First-principles data

Si(100)-(2×1), with one F on each dimer atom, etch step (*Si)2(*SiF)Si• + CH3Cl(g) → (*Si)2(*SiF)SiCl + CH3(g) (the dangling bond taking Cl from CH3Cl), 1.18 nm² cell by HSE06-D3(BJ)//r2SCAN+rVV10 (remark: its k-points omit Γ, so the gap may be too wide) => lowest unoccupied level of the slab (after the step, with any gaseous product gone, relative to vacuum) -5.15 eV
single-silanol-terminated (101) surface of α-cristobalite SiO2 with a hydroxyl density of 4.9 nm⁻², etch step (*O)3Ge(OH) + HF(g) → (*O)3GeF + H2O(g) (HF replacing OH; Ge in place of the reacting Si atom), supercell cross-section 1.63 nm² by HSE06-D3(BJ)//r2SCAN+rVV10 => lowest unoccupied level of the slab (after the step, with any gaseous product gone, relative to vacuum) -1.67 eV